otherwise H-covered Ge(110), band of the Ge-H stretch of GeH bonded to two Ge (one mode per cell) at the reacting site after the step GeH3* → GeH* + H2(g) (at two bonded surface atoms (Ge-GeH3 and Ge-H)), 1.4 nm² cell
functional: DFT (PBEsol)
remark: the product may have lower forms
harmonic wavenumber: 1810 1/cm